crystal	symmetry	case	functional	remark	result	expt.
GaAl₃As₂Sb₂	#115	zinc at the gallium position, 1 out of 4	PET-OMat-S+D3(BJ) (machine-learned potential)	-	substitution energy 0.46 eV	-
Ni₃Sn₂Sb(1 0 0)	#63	d_slab = 11.8 Å	r²SCAN	-	average nearest-neighbor distance 2.536 angstrom; film thickness t from the outermost nuclear positions 9.859 angstrom; smallest interatomic separation 2.495 angstrom	-
Rb₃NbS₂Te₂	#42	-	PET-OMat-S (machine-learned potential)	-	volume 40.5 Å³/atom	-
BaIrP	Cmce	-	HSE	doubtful: it includes the strain energy of another functional's geometry	formation energy per atom -1.09 eV atom⁻¹	-
ZrPd2Cu	-	(100) film, about 8 Å thick ({110} on the underlying tetragonal axes), with Ni for the outermost Cu	r²SCAN	-	calculated VBM–CBM gap 0.00 eV	-
Ba₃SrNb₂O₉	#164	carbon at the oxygen position (6-fold site), 1 out of 18	r2SCAN+D3(BJ)	-	total magnetization of the cell 2 Bohr magnetons; maximum spin magnetic moment on a single atom 1.224 Bohr magnetons	-
KAuBr₆	#2	barium at the potassium position, 1 out of 4	r²SCAN	-	substitution energy -2.51 eV	-
Pd₄Cu(1 1 0)	#139	d_slab = 5.8 Å	GGA-PBEsol	-	surface formation energy 1.93 J m-2	-
MgCd2Zn3S6	P31m	(10-10) surface, 17.6 Å film	PBEsol+D3	doubtful: it includes the strain energy of another functional's geometry	surface formation energy 0.57 J m-2	-
ScHf₃N₂	#164	neutral antisite scandium on the hafnium sublattice, calculated in a cell of 36 atoms	GGA-PBEsol	-	N(E) within ~0.4 eV of EF 0.715 states/eV per atom	-
CoPtIr₂Ge₂Si₆	#6	-	HSE	-	volume 15.1 Å³/atom	-
CdI2-type tin diselenide	-	-	r2SCAN+D3(BJ)	-	a-axis length 3.824 angstrom; cell length c 6.230 angstrom	a = 3.81, c = 6.14 Å (single crystal)